Simulation summary

[r²SCAN] Ti₂NbMoN₄ in P-6m2: volume = 10 Å³/atom